r2SCAN+SOC gives Sn substituting for In (site 3 of 5) in In5GaP2Sb4 (P1) (1 in 10) a density of states within about 0.4 eV of the Fermi level of 0.165 states/eV per atom.